formula  space group  method  result
Y<sub>5</sub>Sb<sub>4</sub>  P6<sub>3</sub>/mcm  r²SCAN+rVV10  resistivity times mean free path along worst axis 40.2 ×10⁻¹⁶ Ω m²; spin polarisation of current 23 %
SrPdGa  P63/mmc  r²SCAN  resistivity times mean free path along worst axis 19.8 ×10⁻¹⁶ Ω m²
Th<sub>2</sub>AmAs<sub>3</sub>  Immm  r²SCAN+rVV10  resistivity times mean free path along worst axis 45.3 ×10⁻¹⁶ Ω m²
NiPdO  P4/mmm  r²SCAN  resistivity times mean free path along worst axis 21.6 ×10⁻¹⁶ Ω m²
BaLaNi<sub>2</sub>As<sub>2</sub>  P-3m1  r²SCAN  resistivity times mean free path along worst axis 371 ×10⁻¹⁶ Ω m²
Ti2Rh3Sn2  R3m  r²SCAN  resistivity times mean free path along worst axis 40.6 ×10⁻¹⁶ Ω m²; spin polarisation of current 100 %
CaIrInGa  C2/m  r²SCAN  resistivity times mean free path along worst axis 33.2 ×10⁻¹⁶ Ω m²
ErPd2Ge  Pnma  r²SCAN  resistivity times mean free path along worst axis 46.9 ×10⁻¹⁶ Ω m²
Sc6Ir5Cu  Cmmm  r²SCAN  resistivity times mean free path along worst axis 20.9 ×10⁻¹⁶ Ω m²
TiCrFe  Amm2  r²SCAN  resistivity times mean free path along worst axis 22.2 ×10⁻¹⁶ Ω m²; spin polarisation of current -11 %
YMg<sub>5</sub>Ag  Cmcm  r²SCAN  resistivity times mean free path along worst axis 24.5 ×10⁻¹⁶ Ω m²
V6CrGa  Amm2  r²SCAN  resistivity times mean free path along worst axis 18.9 ×10⁻¹⁶ Ω m²
Sc<sub>2</sub>NiPdC  P4/mmm  r²SCAN  resistivity times mean free path along worst axis 24.4 ×10⁻¹⁶ Ω m²
LaNi<sub>2</sub>Au<sub>3</sub>  P6/mmm  r²SCAN  resistivity times mean free path along worst axis 26.9 ×10⁻¹⁶ Ω m²
PdPt<sub>6</sub>Sb<sub>2</sub>  Immm  r²SCAN  resistivity times mean free path along worst axis 28.8 ×10⁻¹⁶ Ω m²
Ti4C2SeS  P-6m2  r²SCAN  resistivity times mean free path along worst axis 42.8 ×10⁻¹⁶ Ω m²
Eu<sub>2</sub>CdAs<sub>2</sub>  Cmc2<sub>1</sub>  r²SCAN+rVV10  resistivity times mean free path along worst axis 815 ×10⁻¹⁶ Ω m²; spin polarisation of current 100 %
ScTa3Ru4  Pmmm  r²SCAN  resistivity times mean free path along worst axis 17.1 ×10⁻¹⁶ Ω m²; spin polarisation of current 6 %
Sc<sub>6</sub>SiTe<sub>3</sub>Se<sub>2</sub>  C2/m  r²SCAN  resistivity times mean free path along worst axis 41.4 ×10⁻¹⁶ Ω m²
LaNi<sub>3</sub>Ga<sub>2</sub>  P6/mmm  r²SCAN  resistivity times mean free path along worst axis 17.9 ×10⁻¹⁶ Ω m²
PtAgAu<sub>4</sub>  Cmmm  r²SCAN  resistivity times mean free path along worst axis 14.1 ×10⁻¹⁶ Ω m²
Cu2AgAu3  P4/mmm  r²SCAN  resistivity times mean free path along worst axis 10.6 ×10⁻¹⁶ Ω m²
Sc<sub>3</sub>Au<sub>2</sub>Sn  Cmmm  r²SCAN  resistivity times mean free path along worst axis 16.5 ×10⁻¹⁶ Ω m²
ScMg2Ag2  Cmmm  r²SCAN  resistivity times mean free path along worst axis 12.8 ×10⁻¹⁶ Ω m²